Calculated properties

At the HSE06-D3(BJ)//r2SCAN+rVV10 level, the reaction N-H* + Ru(EtCp)2 → N-Ru(EtCp)* + EtCpH (Ru(EtCp)2 = bis(ethylcyclopentadienyl)ruthenium) on aminated monoclinic HfO$_2$(001) with 3.8 × 10¹⁴ cm⁻² bridging NH$_2$ and 3.8 × 10¹⁴ cm⁻² bridging OH (1.06 nm² periodic slab model) (remark: not checked against measurements; the slab has a lower form) shows a reaction energy (from the separated reactants to the adsorbed products) of 0.76 eV, a reaction energy (from the separated reactants to the separated products) of 1.61 eV and a desorption energy of the gaseous product of 0.85 eV. At the r2SCAN+rVV10 level, the reaction Ru(EtCp)2 → C14H17Ru* + H* (by C-H scission; Ru(EtCp)2 = bis(ethylcyclopentadienyl)ruthenium) at a full inhibitor layer of butyl(dimethylamino)dimethylsilane (bound by SiMe2(nBu)(NMe2) → SiC8H20N* + ½ H2; 1.3 per nm²) on bare Cu(111) surface (1.48 nm² periodic slab model) (remark: not checked against measurements) shows a reaction energy (from the separated reactants to the adsorbed products) of -0.30 eV. At the r2SCAN+rVV10 level, the reaction MoCl5 → MoCl4* + Cl* on amorphous Al2O3 with 7.2 F per nm² (1.11 nm² cell) (remark: not checked against measurements; one patch of a glass that a learned potential made; the slab has a lower form) shows a reaction energy (from the separated reactants to the adsorbed products) of -1.21 eV. At the rev-vdW-DF2//r2SCAN+rVV10 level, the reaction HfCp2Me2 → HfC6H8* + C5H5* + CH3* (in which further bonds part too; HfCp2Me2 = bis(cyclopentadienyl)dimethylhafnium) on bare Mo(110) surface (1.12 nm² periodic slab model) (remark: not checked against measurements; other bonds change too) shows a reaction energy (from the separated reactants to the adsorbed products, with the surface annealed) of -3.38 eV. At the optB88-vdW//r2SCAN+rVV10 level, the reaction [C4H7O]* + MoO2Cl2 → Cl* + [C4H7O]MoO2Cl* at a full inhibitor layer of butanal (bound by butanal → C4H7O* + ½ H2; 3.8 per nm²) on bare Ru(0001) surface (1.57 nm² periodic slab model) (remark: not checked against measurements) shows a reaction energy (from the separated reactants to the adsorbed products) of -1.92 eV. According to ωB97M-V//r2SCAN+rVV10, the reaction O-H* + ZrCp(NMe2)3 → O-Zr(C5H5)(NMe2)2* + HNMe2 (ZrCp(NMe2)3 = (cyclopentadienyl)tris(dimethylamido)zirconium) at a full inhibitor layer of (dimethylamino)trimethylsilane (bound by SiMe3(NMe2) + H* → SiC3H9* + C2H7N; 2.8 per nm²), less one molecule per cell, on amorphous SiO$_2$ surface with an OH density of 4.1 nm⁻² (1.45 nm² periodic slab model) (remark: not checked against measurements; one patch of a glass that a learned potential made; the slab has a lower form) has a reaction energy (from the separated reactants to the adsorbed products) of -1.39 eV. According to r2SCAN+rVV10, the reaction Ru(chd)(CO)3 → Ru(chd)(CO)2* + CO (Ru(chd)(CO)3 = tricarbonyl(1,3-cyclohexadiene)ruthenium) on OH-terminated disordered RuO$_2$ layer on Ru(0001) at 3.8 OH/nm², modelling native ruthenium oxide (1.57 nm² periodic slab model) (remark: not checked against measurements; one patch of a glass that a learned potential made) has a reaction energy (from the separated reactants to the separated products, with the surface annealed) of -0.55 eV. At the r2SCAN+rVV10 level, the reaction Ru(EtCp)2 → C14H17Ru* + H* (by C-H scission, on the surface's metal atoms; Ru(EtCp)2 = bis(ethylcyclopentadienyl)ruthenium) at a full inhibitor layer of pentanenitrile (bound by BuCN → C5H8N* + ½ H2; 2.8 per nm²), less one molecule per cell, on bare TiN(100) slab (1.78 nm² periodic slab model) (remark: not checked against measurements; its electronic state is in doubt; other bonds change too) shows a reaction energy (from the separated reactants to the adsorbed products) of 0.22 eV. At the HSE06-D3(BJ)//r2SCAN+rVV10 level, the reaction Si-H* + MoOCl4 → Si-MoOCl3* + HCl on silicon (100)-(2×1) surface in which every dimer carries one NH$_2$ group and one hydrogen atom (NH$_2$ always on the same side of the row) (1.18 nm² periodic slab model) (remark: not checked against measurements) shows a reaction energy (from the separated reactants to the adsorbed products) of -1.09 eV, a reaction energy (from the separated reactants to the separated products) of -0.99 eV and a desorption energy of the gaseous product of 0.10 eV. At the r2SCAN+rVV10 level, the reaction C5H14NSi* → CH2* + C4H12NSi* at a full inhibitor layer of (dimethylamino)trimethylsilane (bound by SiMe3(NMe2) → SiC5H14N* + ½ H2; 2.0 per nm²) on bare W(110) surface (1.48 nm² periodic slab model) (remark: this method missed its lab check on layers' densities and losses; the products may lie far above their lowest places) shows a reaction energy (to the adsorbed products) of -0.30 eV. According to optB88-vdW//r2SCAN+rVV10, the reaction GeCl4 → GeCl3* + Cl* (opening one of the surface's Si-Ge bonds) on Cl-terminated Si$_{0.5}$Ge$_{0.5}$(100)-(2×1) (one Cl per dimer atom) (1.22 nm² periodic slab model) (remark: not checked against measurements; one random arrangement of the alloy) has a reaction energy (from the separated reactants to the adsorbed products) of 0.48 eV. According to r2SCAN+rVV10, the reaction Ru(EtCp)* + H2 → RuH(EtCp)* + H* (with that H on an atom that held the fragment) on amorphous Si3N4 with 4.3 NH2 and 4.3 NH per nm², carrying the product of N-H* + Ru(EtCp)(NC4H4) → N-Ru(EtCp)* + pyrrole (1.16 nm² periodic slab model) (remark: not checked against measurements; its edge-sharing tetrahedra may be unusually reactive; one patch of a glass that a learned potential made; the precursor's own reaction is doubtful; the slab has a lower form) has a reaction energy (from the separated reactants to the adsorbed products) of -0.30 eV.